Relaxed structures from a DFT study of interstitial F at the coincidence interface of Pnma NiSi(010) with Ta-terminated WC-type TaN(0001)

They can include metastable forms and reference structures, such as a clean host or a free molecule. Learned potentials proposed many of the starting structures, and made any amorphous part.

A periodic cell (FN57Ni72Si72Ta76), relaxed in r2SCAN with the first 58 atoms held:
278
Lattice="5.1101 5.5699 0 -15.3303 11.1397 0 -0.7997 1.3897 23.2833" pbc="T T T"
Ni -5.706 10.782 0.133
Si 3.203 4.311 0.188
Ni 1.537 6.147 0.25
Si -11.714 9.911 0.244
Ni -13.407 11.469 0.21
Si -9.02 13.521 0.212
Ni -1.057 0.913 0.331
Si 0.641 2.353 0.281
Si -1.726 4.547 0.31
Si -9.802 7.371 0.289
Si -7.123 8.72 0.261
Ni -8.191 11.133 0.304
Ni -10.764 12.067 0.304
Ni -5.947 6.6 0.428
Ni -0.877 6.773 0.406
Si -4.217 8.342 0.368
Si -1.801 9.191 0.352
Ni -3.2 11.145 0.428
Ni -3.438 6.082 0.469
Si 0.846 8.458 0.471
N -1.903 2.437 19.924
N 2.139 5.364 19.903
N 0.242 7.666 19.917
N -12.416 11.509 19.925
N -9.488 11.824 19.906
N -6.497 12.125 19.926
N -14.309 13.854 19.919
N -11.359 14.149 19.904
N -8.415 14.457 19.9
N -10.294 16.795 19.917
N -3.801 4.75 19.964
N -0.84 5.051 19.951
N -5.695 7.109 19.98
N -2.747 7.384 19.996
N -10.554 9.184 19.959
N -7.588 9.476 19.951
N -4.634 9.766 19.971
N -1.7 10.045 20.001
N -3.565 12.411 19.983
Ta 1.862 7.042 21.324
Ta -7.904 11.197 21.326
Ta -9.766 13.466 21.331
Ta -0.34 1.745 21.382
Ta 0.819 4.392 21.363
Ta -4.139 6.348 21.449
Ta -1.116 6.737 21.421
Ta -5.986 8.781 21.414
Ta -0.087 9.301 21.376
Ta -4.951 11.445 21.409
Ta -12.706 13.131 21.354
Ta -6.839 13.784 21.362
Ta -11.604 15.769 21.408
Ta -8.736 16.132 21.385
Ta -2.147 4.115 21.474
Ta -7.13 6.185 21.466
Ta -8.928 8.512 21.467
Ta -3.072 9.076 21.471
Ta -10.824 10.837 21.452
Ni -10.804 14.225 1.743
Si -7.152 12.474 1.809
Si -12.51 12.718 1.823
Si -9.96 16.378 1.75
Ni -0.78 3.147 1.941
Ni 1.775 3.718 1.891
Si 0.139 5.337 1.924
Si 2.618 7.217 1.946
Si -9.854 10.76 1.917
Ni -8.223 14.833 1.857
Ni -10.776 8.626 1.965
Ni -3.254 3.899 2.144
Si -4.978 5.382 2.098
Si -7.473 6.971 2.11
Ni -5.766 8.617 2.121
Si -2.373 7.156 2.156
Ni -0.664 8.698 2.22
Ni -8.236 9.213 2.186
Ni -3.205 9.308 2.242
Si -4.862 10.797 2.181
Si 3.484 4.32 3.447
Ni -0.764 0.947 3.45
Si 0.92 2.451 3.548
Ni -13.5 11.41 3.505
Ni -10.913 12.111 3.486
Si -9.225 13.614 3.498
Ni 1.792 5.864 3.605
Si -11.796 9.914 3.563
Ni -8.364 11.427 3.625
Si -1.603 4.407 3.699
Ni -0.742 6.568 3.734
Si -9.306 7.998 3.721
Ni -3.329 5.88 3.819
Si -4.229 8.066 3.844
Si 0.949 8.072 3.765
Si -6.712 9.874 3.787
Si -1.626 9.943 3.842
Ni -3.336 11.397 3.839
Ni -5.866 12.081 3.752
Ni -5.897 6.551 3.852
Ni -10.867 14.223 5.149
Si -10.009 16.408 5.138
Ni 1.932 3.738 5.214
Si 2.817 7.137 5.229
Si -10.03 10.846 5.223
Si -12.535 12.697 5.154
Ni -8.325 14.894 5.208
Ni -0.622 3.084 5.25
Si 0.263 5.255 5.312
Ni -10.913 8.651 5.316
Si -7.487 12.713 5.304
Ni -3.193 3.76 5.394
Si -2.334 7.183 5.399
Ni -8.37 9.309 5.363
Si -4.939 5.248 5.453
Si -7.528 7.136 5.476
Ni -5.821 8.644 5.526
Ni -0.648 8.658 5.456
Ni -3.245 9.318 5.511
Si -4.963 10.809 5.465
Ni -0.697 0.983 6.827
Ni -13.506 11.449 6.824
Si 0.957 2.522 6.926
Ni 1.905 5.857 6.919
Ni -8.5 11.445 6.936
Ni -10.99 12.125 6.882
Si -9.321 13.662 6.876
Si -11.791 15.44 6.88
Si -1.528 4.382 6.987
Ni -3.291 5.851 6.956
Ni -0.648 6.552 6.988
Si -9.405 8.03 7.034
Si -11.829 9.921 6.955
Ni -5.944 6.564 7.099
Si 1.017 8.029 7.057
Si -6.862 9.911 7.143
Ni -3.377 11.382 7.127
Ni -5.966 12.108 7.076
Si -4.232 8.046 7.197
Si -1.65 9.885 7.204
Si -10.008 16.452 8.443
Si -2.23 7.182 8.493
Ni -8.334 14.946 8.524
Ni -0.507 3.237 8.637
Ni -3.119 3.706 8.591
Ni 1.995 3.731 8.57
Si -4.913 5.254 8.578
Si 2.981 7.09 8.583
Si -10.059 10.918 8.607
Si -12.549 12.662 8.551
Si -7.66 12.742 8.622
Ni -10.84 14.216 8.593
Si 0.445 5.407 8.7
Ni -8.492 9.23 8.662
Si -4.988 10.894 8.748
Si -7.586 7.128 8.791
Ni -11.036 8.657 8.771
Ni -5.894 8.666 8.789
Ni -0.499 8.598 8.871
Ni -3.262 9.253 8.882
F -2.445 5.961 9.666
Ni -13.631 11.478 10.163
Ni 2.329 5.633 10.402
Ni -5.984 6.664 10.4
Ni -11.11 12.151 10.362
Si 0.894 2.6 10.491
Si -9.803 7.682 10.51
Si -12.049 9.936 10.517
Ni -3.265 11.52 10.542
Ni -6.513 11.977 10.513
Si -12.059 14.578 10.499
Si -9.47 14.712 10.486
Si -4.29 7.992 10.632
Si 1.308 8.398 10.62
Si -7.338 9.691 10.602
Si -1.505 10.069 10.625
Si -8.822 12.172 10.645
Si -10.776 17.103 10.62
Ni -1.645 2.403 10.653
Si -0.787 4.489 10.654
Ni -4.283 4.94 10.7
Ni 0.132 6.567 10.682
Ni -9.721 9.947 10.696
Ni -2.03 7.91 10.765
Ni -5.092 9.999 10.76
Ta -12.713 13.167 12.639
Ta -2.292 4.068 12.741
Ta 0.777 4.378 12.706
Ta -13.781 10.517 12.691
Ta -9.74 13.472 12.734
Ta -6.706 13.802 12.667
Ta -0.312 1.747 12.815
Ta -7.036 6.123 12.785
Ta -4.121 6.427 12.778
Ta -1.177 6.658 12.795
Ta 1.85 6.951 12.752
Ta -8.822 8.511 12.778
Ta -5.973 8.761 12.777
Ta -3.053 9.136 12.754
Ta -0.106 9.306 12.78
Ta -10.792 10.904 12.771
Ta -7.829 11.159 12.782
Ta -4.898 11.484 12.773
Ta -11.623 15.817 12.75
N -1.929 2.41 14.204
N 1.04 2.719 14.204
N -3.854 4.753 14.219
N -0.866 5.027 14.205
N 2.12 5.342 14.207
N -8.63 6.828 14.238
N -5.684 7.107 14.245
N -2.755 7.415 14.224
N 0.213 7.66 14.22
N -10.501 9.183 14.184
N -7.536 9.473 14.242
N -4.632 9.773 14.22
N -1.671 10.039 14.236
N -12.414 11.505 14.167
N -9.429 11.814 14.218
N -6.471 12.125 14.205
N -11.35 14.142 14.171
N -8.35 14.452 14.165
N -10.253 16.783 14.201
Ta -0.318 1.734 15.634
Ta -2.213 4.073 15.633
Ta 0.754 4.369 15.616
Ta -1.142 6.71 15.647
Ta 1.826 7.009 15.627
Ta -8.915 8.492 15.648
Ta -10.802 10.834 15.624
Ta -7.837 11.136 15.639
Ta -12.689 13.17 15.597
Ta -9.725 13.473 15.61
Ta -6.761 13.775 15.605
Ta -11.614 15.803 15.618
Ta -8.65 16.106 15.604
Ta -7.044 6.138 15.668
Ta -4.093 6.423 15.658
Ta -5.964 8.78 15.661
Ta -3.018 9.067 15.657
Ta -0.065 9.348 15.651
Ta -4.884 11.425 15.651
N -11.344 14.148 17.046
N -8.38 14.452 17.046
N -1.931 2.425 17.068
N -3.819 4.761 17.093
N -0.861 5.053 17.077
N 2.104 5.347 17.055
N -5.698 7.111 17.109
N -2.748 7.403 17.104
N 0.213 7.693 17.081
N -10.535 9.177 17.069
N -7.575 9.467 17.089
N -4.618 9.757 17.101
N -1.67 10.042 17.11
N -12.418 11.513 17.051
N -9.46 11.811 17.061
N -6.495 12.115 17.07
N -3.54 12.401 17.102
N -14.298 13.858 17.056
N -10.264 16.784 17.058
Ta -0.323 1.743 18.501
Ta -2.204 4.083 18.533
Ta 0.756 4.377 18.503
Ta -1.134 6.715 18.532
Ta 1.834 7.015 18.495
Ta -8.931 8.495 18.541
Ta -5.974 8.778 18.544
Ta -0.057 9.353 18.533
Ta -10.818 10.832 18.517
Ta -7.856 11.131 18.503
Ta -4.897 11.424 18.535
Ta -12.698 13.174 18.488
Ta -9.743 13.474 18.481
Ta -6.779 13.775 18.504
Ta -11.621 15.813 18.497
Ta -8.663 16.109 18.496
Ta -7.052 6.138 18.561
Ta -4.092 6.422 18.555
Ta -3.017 9.064 18.561

A periodic cell (FN57Ni72Si72Ta76), relaxed in r2SCAN with the first 58 atoms held:
278
Lattice="5.1101 5.5699 0 -15.3303 11.1397 0 -0.7997 1.3897 23.2833" pbc="T T T"
Ni -5.706 10.782 0.133
Si 3.203 4.311 0.188
Ni 1.537 6.147 0.25
Si -11.714 9.911 0.244
Ni -13.407 11.469 0.21
Si -9.02 13.521 0.212
Ni -1.057 0.913 0.331
Si 0.641 2.353 0.281
Si -1.726 4.547 0.31
Si -9.802 7.371 0.289
Si -7.123 8.72 0.261
Ni -8.191 11.133 0.304
Ni -10.764 12.067 0.304
Ni -5.947 6.6 0.428
Ni -0.877 6.773 0.406
Si -4.217 8.342 0.368
Si -1.801 9.191 0.352
Ni -3.2 11.145 0.428
Ni -3.438 6.082 0.469
Si 0.846 8.458 0.471
N -1.903 2.437 19.924
N 2.139 5.364 19.903
N 0.242 7.666 19.917
N -12.416 11.509 19.925
N -9.488 11.824 19.906
N -6.497 12.125 19.926
N -14.309 13.854 19.919
N -11.359 14.149 19.904
N -8.415 14.457 19.9
N -10.294 16.795 19.917
N -3.801 4.75 19.964
N -0.84 5.051 19.951
N -5.695 7.109 19.98
N -2.747 7.384 19.996
N -10.554 9.184 19.959
N -7.588 9.476 19.951
N -4.634 9.766 19.971
N -1.7 10.045 20.001
N -3.565 12.411 19.983
Ta 1.862 7.042 21.324
Ta -7.904 11.197 21.326
Ta -9.766 13.466 21.331
Ta -0.34 1.745 21.382
Ta 0.819 4.392 21.363
Ta -4.139 6.348 21.449
Ta -1.116 6.737 21.421
Ta -5.986 8.781 21.414
Ta -0.087 9.301 21.376
Ta -4.951 11.445 21.409
Ta -12.706 13.131 21.354
Ta -6.839 13.784 21.362
Ta -11.604 15.769 21.408
Ta -8.736 16.132 21.385
Ta -2.147 4.115 21.474
Ta -7.13 6.185 21.466
Ta -8.928 8.512 21.467
Ta -3.072 9.076 21.471
Ta -10.824 10.837 21.452
Ni -10.811 14.221 1.741
Si -9.968 16.371 1.748
Si -7.182 12.487 1.822
Si -12.514 12.712 1.825
Ni -0.791 3.143 1.943
Ni 1.767 3.716 1.89
Si 0.126 5.337 1.921
Si 2.608 7.214 1.946
Si -9.864 10.762 1.923
Ni -8.23 14.83 1.861
Ni -10.785 8.626 1.969
Si -4.998 5.384 2.098
Si -7.472 6.976 2.113
Si -2.376 7.173 2.145
Ni -5.771 8.625 2.122
Ni -3.272 3.894 2.15
Ni -0.674 8.705 2.223
Ni -8.245 9.217 2.184
Si -4.868 10.81 2.185
Ni -3.209 9.32 2.255
Ni -0.783 0.935 3.443
Si 3.473 4.312 3.445
Si 0.919 2.427 3.525
Ni -13.517 11.399 3.506
Ni -10.929 12.11 3.493
Si -9.248 13.621 3.507
Ni 1.763 5.852 3.593
Si -11.809 9.911 3.572
Ni -8.382 11.434 3.636
Si -1.624 4.417 3.684
Ni -0.776 6.565 3.745
Si -9.317 8.013 3.729
Ni -3.348 5.898 3.783
Si 0.915 8.049 3.757
Si -4.239 8.07 3.842
Si -6.724 9.889 3.784
Si -1.623 9.961 3.849
Ni -3.34 11.415 3.843
Ni -5.88 12.098 3.753
Ni -5.899 6.559 3.872
Si -10.042 16.397 5.14
Ni -0.636 3.036 5.187
Ni 1.906 3.73 5.189
Si 2.78 7.114 5.221
Si -10.057 10.857 5.238
Si -12.566 12.684 5.165
Ni -10.899 14.212 5.16
Ni -8.352 14.897 5.227
Si 0.235 5.26 5.331
Ni -10.934 8.66 5.329
Si -7.511 12.724 5.311
Ni -3.247 3.76 5.363
Si -2.365 7.165 5.436
Ni -8.385 9.329 5.37
Si -4.915 5.291 5.494
Si -7.53 7.157 5.488
Ni -5.831 8.667 5.523
Ni -0.682 8.666 5.472
Ni -3.262 9.339 5.485
Si -4.976 10.835 5.465
Ni -0.737 0.96 6.816
Si -1.582 4.294 6.805
Ni -13.548 11.446 6.845
Si 0.932 2.518 6.915
Ni 1.858 5.845 6.917
Ni -8.525 11.459 6.945
Ni -11.028 12.126 6.906
Si -9.361 13.672 6.898
Si -11.849 15.415 6.893
Si 0.97 8.023 7.048
Si -9.424 8.054 7.041
Si -11.863 9.921 6.976
Ni -3.271 5.866 7.109
Ni -0.729 6.522 7.072
Ni -5.92 6.59 7.13
Si -6.883 9.926 7.146
Ni -3.396 11.428 7.128
Ni -5.992 12.135 7.072
Si -4.257 8.137 7.195
Si -1.673 9.959 7.154
Ni -0.604 3.15 8.537
Si -10.069 16.45 8.455
Ni -3.138 3.73 8.624
Ni 1.902 3.722 8.624
Si 2.946 7.051 8.6
Si -2.354 7.382 8.563
Si -10.081 10.921 8.619
Si -12.608 12.661 8.582
Si -7.695 12.757 8.634
Ni -10.893 14.214 8.609
Ni -8.381 14.966 8.558
Si -4.958 5.292 8.737
Ni -0.555 8.708 8.717
Ni -8.505 9.233 8.678
Si -7.572 7.133 8.815
Ni -11.075 8.666 8.801
Ni -5.911 8.689 8.804
Si -5.045 10.956 8.761
Si 0.748 5.666 8.889
Ni -3.289 9.432 8.882
Si -1.466 5.178 9.067
Ni -3.274 5.856 10.134
Ni -13.72 11.515 10.216
Si 0.736 2.6 10.423
Ni -5.896 6.614 10.413
Ni -11.141 12.16 10.373
Si -9.805 7.683 10.511
Si -12.091 9.974 10.532
Ni -6.524 11.987 10.516
Si -12.131 14.541 10.524
Si -9.551 14.741 10.517
Ni -1.874 2.41 10.639
Ni 2.213 5.558 10.567
Si 4.417 5.998 10.577
Ni 0.37 7.229 10.63
Si -4.232 8.014 10.581
Si -7.338 9.706 10.607
Si -1.455 10.049 10.641
Ni -3.221 11.554 10.589
Si -8.846 12.174 10.649
Si -3.826 3.672 10.744
Ni -2.009 7.892 10.736
Ni -9.746 9.95 10.699
Ni -5.072 10.011 10.757
F -0.816 4.997 11.546
Ta 0.825 4.365 12.721
Ta -4.066 6.399 12.707
Ta 1.85 7.019 12.729
Ta -13.747 10.501 12.714
Ta -12.691 13.145 12.665
Ta -9.719 13.462 12.748
Ta -6.693 13.795 12.67
Ta -11.599 15.804 12.747
Ta -0.301 1.738 12.754
Ta -2.239 4.067 12.79
Ta -7.011 6.11 12.792
Ta -1.114 6.703 12.796
Ta -8.805 8.499 12.768
Ta -5.949 8.741 12.764
Ta -3.057 9.142 12.752
Ta -0.125 9.299 12.803
Ta -10.778 10.897 12.779
Ta -7.819 11.157 12.782
Ta -4.89 11.478 12.776
N -1.918 2.423 14.203
N 1.062 2.723 14.178
N -3.817 4.746 14.214
N -0.826 5.041 14.211
N 2.13 5.346 14.177
N -8.618 6.825 14.236
N -5.661 7.098 14.23
N -2.742 7.407 14.193
N 0.217 7.664 14.227
N -10.49 9.177 14.186
N -7.521 9.467 14.233
N -4.624 9.768 14.217
N -1.673 10.048 14.25
N -12.398 11.496 14.186
N -9.418 11.807 14.225
N -6.463 12.122 14.207
N -11.331 14.135 14.179
N -8.338 14.443 14.181
N -10.242 16.78 14.198
Ta -0.306 1.737 15.618
Ta -2.2 4.076 15.642
Ta 0.77 4.371 15.611
Ta -4.077 6.419 15.64
Ta -1.129 6.713 15.648
Ta 1.839 7.008 15.623
Ta -8.904 8.488 15.644
Ta -10.792 10.828 15.63
Ta -7.826 11.13 15.639
Ta -4.874 11.421 15.65
Ta -12.678 13.167 15.6
Ta -9.715 13.468 15.618
Ta -6.751 13.77 15.609
Ta -11.602 15.806 15.613
Ta -8.643 16.104 15.611
Ta -7.033 6.137 15.668
Ta -5.952 8.775 15.653
Ta -3.009 9.063 15.653
Ta -0.052 9.35 15.656
N -11.338 14.148 17.046
N -1.92 2.424 17.066
N -3.811 4.763 17.092
N -0.85 5.056 17.077
N 2.113 5.35 17.053
N -5.687 7.109 17.104
N -2.742 7.401 17.098
N 0.222 7.694 17.081
N -10.527 9.173 17.072
N -7.566 9.463 17.087
N -4.611 9.753 17.098
N -1.663 10.04 17.109
N -12.411 11.511 17.054
N -9.452 11.807 17.065
N -6.488 12.111 17.072
N -3.533 12.399 17.101
N -14.292 13.856 17.051
N -8.373 14.45 17.051
N -10.259 16.787 17.053
Ta -0.319 1.743 18.498
Ta -2.2 4.083 18.534
Ta 0.762 4.377 18.501
Ta -1.13 6.715 18.532
Ta 1.839 7.016 18.493
Ta -8.926 8.493 18.541
Ta -5.969 8.776 18.541
Ta -0.053 9.353 18.533
Ta -10.814 10.83 18.519
Ta -7.851 11.128 18.503
Ta -4.892 11.422 18.535
Ta -12.695 13.174 18.488
Ta -9.739 13.473 18.483
Ta -6.776 13.773 18.506
Ta -11.617 15.813 18.495
Ta -8.659 16.108 18.498
Ta -7.047 6.136 18.56
Ta -4.088 6.422 18.55
Ta -3.013 9.062 18.559

A periodic cell (FN57Ni72Si72Ta76), relaxed in r2SCAN with the first 58 atoms held:
278
Lattice="5.1101 5.5699 0 -15.3303 11.1397 0 -0.7997 1.3897 23.2833" pbc="T T T"
Ni -5.706 10.782 0.133
Si 3.203 4.311 0.188
Ni 1.537 6.147 0.25
Si -11.714 9.911 0.244
Ni -13.407 11.469 0.21
Si -9.02 13.521 0.212
Ni -1.057 0.913 0.331
Si 0.641 2.353 0.281
Si -1.726 4.547 0.31
Si -9.802 7.371 0.289
Si -7.123 8.72 0.261
Ni -8.191 11.133 0.304
Ni -10.764 12.067 0.304
Ni -5.947 6.6 0.428
Ni -0.877 6.773 0.406
Si -4.217 8.342 0.368
Si -1.801 9.191 0.352
Ni -3.2 11.145 0.428
Ni -3.438 6.082 0.469
Si 0.846 8.458 0.471
N -1.903 2.437 19.924
N 2.139 5.364 19.903
N 0.242 7.666 19.917
N -12.416 11.509 19.925
N -9.488 11.824 19.906
N -6.497 12.125 19.926
N -14.309 13.854 19.919
N -11.359 14.149 19.904
N -8.415 14.457 19.9
N -10.294 16.795 19.917
N -3.801 4.75 19.964
N -0.84 5.051 19.951
N -5.695 7.109 19.98
N -2.747 7.384 19.996
N -10.554 9.184 19.959
N -7.588 9.476 19.951
N -4.634 9.766 19.971
N -1.7 10.045 20.001
N -3.565 12.411 19.983
Ta 1.862 7.042 21.324
Ta -7.904 11.197 21.326
Ta -9.766 13.466 21.331
Ta -0.34 1.745 21.382
Ta 0.819 4.392 21.363
Ta -4.139 6.348 21.449
Ta -1.116 6.737 21.421
Ta -5.986 8.781 21.414
Ta -0.087 9.301 21.376
Ta -4.951 11.445 21.409
Ta -12.706 13.131 21.354
Ta -6.839 13.784 21.362
Ta -11.604 15.769 21.408
Ta -8.736 16.132 21.385
Ta -2.147 4.115 21.474
Ta -7.13 6.185 21.466
Ta -8.928 8.512 21.467
Ta -3.072 9.076 21.471
Ta -10.824 10.837 21.452
Ni -10.79 14.226 1.736
Si -9.945 16.373 1.743
Si -7.115 12.463 1.798
Si -12.495 12.722 1.818
Ni -0.77 3.153 1.943
Ni 1.786 3.726 1.893
Si 0.148 5.346 1.926
Si 2.622 7.227 1.943
Si -9.837 10.758 1.915
Ni -8.207 14.83 1.855
Ni -10.753 8.627 1.965
Ni -3.249 3.906 2.135
Si -4.982 5.385 2.095
Si -7.453 6.966 2.117
Si -2.361 7.168 2.146
Ni -5.748 8.613 2.12
Ni -0.654 8.707 2.22
Ni -8.213 9.216 2.195
Ni -3.187 9.313 2.249
Si -4.841 10.797 2.18
Ni -0.744 0.95 3.434
Si 3.512 4.324 3.441
Si 0.942 2.447 3.536
Ni -13.472 11.41 3.493
Ni -10.886 12.111 3.483
Si -9.202 13.609 3.493
Ni 1.811 5.881 3.61
Si -11.764 9.915 3.558
Ni -8.329 11.425 3.617
Si -1.594 4.427 3.689
Ni -0.735 6.586 3.73
Si -9.273 7.99 3.723
Ni -3.32 5.894 3.789
Si -4.208 8.069 3.849
Si 0.958 8.094 3.771
Si -6.677 9.863 3.797
Ni -5.831 12.071 3.759
Ni -5.87 6.551 3.867
Si -1.598 9.95 3.853
Ni -3.306 11.396 3.852
Si -12.502 12.71 5.132
Si -9.98 16.39 5.107
Ni -0.592 3.103 5.232
Ni 1.955 3.754 5.176
Si 2.854 7.17 5.196
Si -9.98 10.841 5.212
Ni -10.835 14.226 5.156
Ni -8.284 14.893 5.189
Si 0.271 5.285 5.301
Ni -10.87 8.645 5.312
Si -7.45 12.714 5.295
Ni -3.168 3.789 5.398
Si -2.334 7.161 5.423
Ni -8.327 9.298 5.361
Si -4.892 5.271 5.487
Si -7.467 7.116 5.508
Ni -0.64 8.669 5.459
Ni -3.218 9.31 5.519
Si -4.924 10.8 5.474
Ni -5.779 8.629 5.551
Ni -0.629 0.971 6.784
Ni 1.915 5.901 6.834
Ni -13.461 11.445 6.787
Si 1.012 2.52 6.882
Si -11.781 9.932 6.929
Ni -8.449 11.45 6.929
Ni -10.938 12.128 6.867
Si -9.271 13.672 6.868
Si -11.789 15.476 6.885
Si -1.465 4.435 6.952
Ni -0.665 6.593 6.999
Si -9.35 8.017 7.027
Ni -3.25 5.85 7.072
Si 0.987 8.108 7.083
Ni -3.328 11.377 7.145
Ni -5.921 12.1 7.074
Ni -5.859 6.514 7.18
Si -4.168 8.038 7.217
Si -6.824 9.897 7.154
Si -1.621 9.873 7.211
Si 3.026 7.359 8.264
Ni 2.009 3.681 8.533
Si -12.488 12.668 8.508
Ni -8.271 14.974 8.51
Si -9.931 16.494 8.47
Ni -0.441 3.274 8.578
Ni -3.016 3.812 8.648
Si 0.449 5.405 8.641
Si -9.996 10.912 8.583
Si -7.602 12.756 8.612
Ni -10.786 14.255 8.562
Si -2.239 7.032 8.705
Ni -10.973 8.668 8.727
Ni -8.438 9.205 8.672
Si -4.85 5.225 8.792
Si -7.527 7.095 8.829
Ni -5.845 8.624 8.806
Ni -0.539 8.607 8.799
Si -4.961 10.883 8.752
Ni -3.237 9.275 8.899
F 2.893 6.334 9.582
Ni -13.471 11.579 10.218
Ni -11.023 12.171 10.333
Ni -5.886 6.512 10.446
Si 0.9 2.694 10.498
Si -1.146 4.952 10.545
Ni -3.31 5.606 10.456
Si -9.76 7.703 10.492
Si -11.976 9.928 10.492
Ni -6.448 11.963 10.505
Si -11.889 14.459 10.518
Si -9.306 14.682 10.475
Ni 0.145 6.785 10.562
Si -4.263 7.942 10.593
Si -7.298 9.697 10.609
Si -1.527 9.972 10.595
Ni -3.23 11.516 10.574
Si -8.742 12.18 10.641
Ni -1.465 2.75 10.737
Si -3.787 3.171 10.659
Ni 1.778 4.952 10.675
Ni -9.661 9.977 10.682
Si -10.554 16.993 10.728
Ni -2.066 7.804 10.773
Ni -5.046 9.97 10.76
Ta 1.781 6.986 12.695
Ta -0.116 9.325 12.741
Ta -13.791 10.511 12.698
Ta -12.745 13.156 12.661
Ta -9.769 13.478 12.718
Ta -6.727 13.793 12.654
Ta -0.345 1.739 12.801
Ta -2.307 4.091 12.787
Ta 0.661 4.358 12.754
Ta -7.038 6.107 12.786
Ta -4.11 6.436 12.788
Ta -1.193 6.649 12.806
Ta -8.823 8.505 12.774
Ta -5.967 8.747 12.774
Ta -3.075 9.15 12.754
Ta -10.808 10.891 12.761
Ta -7.837 11.151 12.788
Ta -4.908 11.479 12.771
Ta -11.67 15.818 12.752
N -1.962 2.406 14.205
N 1.009 2.715 14.213
N -3.862 4.76 14.234
N -0.898 5.037 14.243
N 2.063 5.342 14.176
N -8.641 6.828 14.237
N -5.693 7.105 14.247
N -2.771 7.415 14.226
N 0.187 7.667 14.198
N -10.515 9.182 14.174
N -7.541 9.469 14.238
N -4.645 9.773 14.222
N -1.693 10.044 14.236
N -12.43 11.504 14.172
N -9.446 11.813 14.208
N -6.48 12.123 14.205
N -11.374 14.141 14.172
N -8.374 14.443 14.161
N -10.283 16.775 14.206
Ta -0.341 1.73 15.634
Ta 0.731 4.369 15.628
Ta 1.806 7.006 15.612
Ta -8.926 8.492 15.645
Ta -0.078 9.35 15.644
Ta -10.816 10.834 15.619
Ta -7.848 11.136 15.636
Ta -4.895 11.426 15.65
Ta -12.708 13.168 15.601
Ta -9.741 13.471 15.605
Ta -6.773 13.774 15.601
Ta -11.636 15.802 15.614
Ta -8.669 16.104 15.605
Ta -2.235 4.071 15.65
Ta -7.056 6.14 15.669
Ta -4.108 6.426 15.664
Ta -1.157 6.714 15.653
Ta -5.975 8.782 15.66
Ta -3.03 9.069 15.658
N -11.356 14.147 17.044
N -8.391 14.45 17.043
N -1.946 2.42 17.068
N -3.834 4.761 17.096
N -0.873 5.055 17.085
N 2.091 5.349 17.054
N -5.707 7.113 17.11
N -2.758 7.405 17.107
N 0.202 7.696 17.078
N -10.544 9.177 17.065
N -7.583 9.468 17.087
N -4.626 9.758 17.101
N -1.678 10.043 17.109
N -12.428 11.511 17.051
N -9.47 11.811 17.057
N -6.504 12.116 17.069
N -3.549 12.403 17.101
N -14.311 13.854 17.058
N -10.277 16.782 17.056
Ta -0.329 1.742 18.502
Ta -2.211 4.082 18.538
Ta 0.751 4.376 18.506
Ta -1.14 6.716 18.535
Ta 1.827 7.015 18.493
Ta -8.935 8.496 18.541
Ta -5.979 8.779 18.544
Ta -0.064 9.353 18.532
Ta -10.823 10.832 18.515
Ta -7.861 11.131 18.502
Ta -4.901 11.425 18.535
Ta -12.704 13.173 18.488
Ta -9.748 13.473 18.48
Ta -6.784 13.775 18.503
Ta -11.627 15.812 18.496
Ta -8.668 16.108 18.495
Ta -7.057 6.139 18.562
Ta -4.098 6.423 18.557
Ta -3.022 9.065 18.562
